Within HISS, C on S's site in 2H-WS2 [P63/mmc] (net spin 0 μB at charge 0 and 1 μB at charge -1) is found to have a ΔQ (0/-1) of 1.00 amu^½ Å and a maximum displacement of any atom between the q = 0 and q = -1 geometries of 0.12 angstrom. Within r2SCAN+rVV10//rev-vdW-DF2, SiHCl3 adsorbed on Ni/Si-terminated NiSi(111) precovered with 1.3 iPr-amd per nm² (1.54 nm² cell, iPr-amd: N,N'-diisopropylacetamidinate) (remark: the same calculation in rev-vdW-DF2 missed its lab check on clean surfaces; the clean surface's cell may differ in width) is found to have an adsorption energy relative to that on the clean surface (positive = destabilized) of -0.08 eV. Within r2SCAN, an O atom (bonded to 3 Ga; 2.79 Å from the defect) at interstitial H (charge -1; as a hydroxyl; nearest metals Ga at 2.4 Å, Ga at 2.5 Å, Zn at 2.8 Å, Ga at 2.9 Å and Ga at 3.0 Å) in amorphous Ga-Zn-O with Ga:Zn = 5:1 (remark: such values missed their lab check; a learned potential made the glass; metals trap two of the electrons; includes a lasting rearrangement of the glass) is found to have a ¹⁷O quadrupolar coupling constant C_Q of 5.37 MHz and a quadrupolar asymmetry parameter ηQ of 0.36. Within r2SCAN, a Ga atom (bonded to 4 O; 3.50 Å from the defect) at interstitial H (charge -1; as a hydroxyl; nearest metals Ga at 2.3 Å, In at 2.6 Å, In at 2.8 Å, Ga at 3.0 Å and In at 3.3 Å) in amorphous In-Ga oxide (In:Ga = 3:1) (remark: not checked against measurements; a learned potential made the glass; the structure isn't a minimum in HSE06; it may ionize in a larger cell; metals trap two of the electrons, and in HSE06 such forms are almost never as stable as charge +1; includes a lasting rearrangement of the glass; without the cell's charged background, about 0.2 eV higher per unit of positive charge; with the core hole its sign may differ) is found to have an initial-state ΔBE(Ga 1s) vs. the Ga mean in the defect-free film of 0.10 eV and a defect-induced initial-state shift in the Ga 1s binding energy of the same atom of -0.17 eV. C on O's site next to Zr on Hf's site in monoclinic HfO2 [P21/c] (charge +1, spin 1/2, on the O site with 3 Hf at a mean 2.08 Å, about C1 symmetry, nucleus: Zr with 6 O at 2.08 to 2.22 Å and 1 C at 2.14 Å, part of the defect, 2.14 Å from the atom with the most spin) was studied in HSE06, where its f-electron spin density integrated over the atomic PAW sphere equals 0.001 electrons. Within r2SCAN+rVV10 on r2SCAN geometries, an extra K atom in amorphous HfAl2O5 (Fermi level at mid-gap) (remark: not checked against measurements; a learned potential made the glass) is found to have a lowest-energy charge state of 1 e. Substitutional Hf on the Al site complexed with substitutional Zn on the Al site in wurtzite AlN (charge -1, spin 1/2, about Cs symmetry, nucleus: Al with 4 N at 1.87 to 1.90 Å, 5.28 Å from the atom with the most spin) was studied in PBEsol on HSE06 geometries (remark: rough, as it's sensitive to the k-mesh; the isotropic part lacks core polarization), where its isotropic ²⁷Al HFCC equals 26.7 MHz and its ²⁷Al anisotropic hyperfine constant b (A∥ = a + 2b) equals 0.75 MHz. An ordered monolayer of C6H6O (R-OH → RO* + H*, R = phenyl, H* on a surface anion) on Al2O3(1-102) (α phase, clean surface) (2.74 molecules per nm², 2 per cell) was studied in r2SCAN+rVV10 on rev-vdW-DF2 geometries (remark: not checked against measurements), where its grafting energy per molecule from the vapour onto the ungrafted surface (favourable when negative) equals -2.33 eV. Within rev-vdW-DF2, Mo((CH3)3CN)2(N(CH3)2)2 adsorbed on Mo(321) precovered with 5.4 CH3 per nm² (1.67 nm² cell) (remark: the layer rearranges into a higher form than its reference, and a lower one may exist; an adsorbed state may be short-lived; the search may have missed a lower arrangement of the layer) is found to have a net charge of the adsorbed species by Bader analysis of -1.60 e, a ΔΦ_ads of -0.49 eV and a highest harmonic vibrational frequency of the adsorbate of 3111 cm-1. Within RPBE//r2SCAN+rVV10, the ligand transfer F* + Zn(CH3)2 → CH3* + ZnF(CH3), which hands CH3 to a top Al atom (originally bonded to 5 F) on α-AlF3(01-12), five-coordinated site (1.92 nm² cell) (remark: r2SCAN+rVV10 missed its lab check on barriers; no saddle was found) is found to have a forward activation barrier starting from the adsorbed reactant of 1.82 eV. Within RPBE//rev-vdW-DF2, the reaction Hf(MeCp)2* → Hf(cyclo[C(CH2)CHCHCHCH])(MeCp)* + H* on Hf/N-terminated HfN(100) (remark: the barrier may be too low, as DFT didn't follow the whole path) is found to have an energy barrier for the surface reaction from the adsorbed initial state of 0.84 eV. The reaction P=O + H2 → P(H)-OH of one molecule with one P=O bond in B- and P-doped silica glass with B:P:Si = 3:2:14 (simulated as Si28B6P4O75) (at one 1.46 Å bond picked for a low transition state, with the attacked P bonded to O at 1.46, O at 1.55, O at 1.57 and O at 1.57 Å, and the double bond's O to 1 P) was studied in transition-state theory on r2SCAN+rVV10 (remark: not checked against measurements; the glass is a bond-switching model; the highest of 2 saddles; rough, as the saddle's unstable mode wasn't resolved; a higher saddle may lie on the way; no tunnelling or back reaction), where its decadic logarithm of the kinetic prefactor in s⁻¹ with the zero-point vibrational term at 900 °C equals 11.0. Within rev-vdW-DF2 on r2SCAN+rVV10 geometries, the reaction Si-C + CH3OH → Si-OCH3 + H-C of one molecule with one Si-C bond in CH2-bridged OSG (SiCOH) with CH2 at 25% of the bridging sites (modeled as Si32C16O48H32) (at one 1.86 Å bond picked for a low transition state, with the attacked Si bonded to 3 O and 1 C, and the leaving C to 2 H and 2 Si at angles of 110°, 110° and 112° to the bond) (remark: not checked against measurements; the glass is a bond-switching model) is found to have an energy of the pre-reaction complex relative to the gas-phase molecule and the bare glass of -0.39 eV. Within rev-vdW-DF2, the reaction TiCp2* → Ti(Cp)* + (Cp)* on N/Ti-terminated TiN(100) (remark: the saddle has no imaginary mode on a rigid slab; DFT didn't follow the whole path) is found to have a Ti-C bond length in the transition state (breaking bond) of 3.01 angstrom, a total net Bader charge of the adsorbed species in the TS geometry of -0.06 e and a ZPE(TS) − ZPE(reactant state) of -0.06 eV. the reaction MoBr4* + H* → MoBr3* + HBr* on Mo/Si-terminated tetragonal MoSi2(110) was studied in rev-vdW-DF2 (remark: the saddle is only one stage's, and another may be higher; DFT didn't follow the whole path; the saddle is mainly another motion than the bond's breaking), where its Mo-Br bond length in the transition state (breaking bond) equals 2.69 angstrom, its Br-H separation at the saddle point for the nascent bond equals 1.52 angstrom, its modulus of the imaginary harmonic frequency of the transition structure on a rigid slab equals 504 cm-1, its total net Bader charge of the adsorbed species in the TS geometry equals -0.75 e and its ZPE(TS) − ZPE(reactant state) equals -0.02 eV. the gas-phase reaction between WO2Cl2 and GeH3 yielding WO2Cl and GeH3Cl by abstraction was studied in transition-state theory with Eckart tunneling on ωB97M-V//ωB97X-D3(BJ) (remark: not checked against measurements; strong spin-orbit coupling is left out), where its log10(k∞/k_coll) at 100 °C equals -6.1, its log10(k∞/k_coll) at 200 °C equals -5.7, its log10(k∞/k_coll) at 300 °C equals -5.4 and its log10(k∞/k_coll) at 400 °C equals -5.2.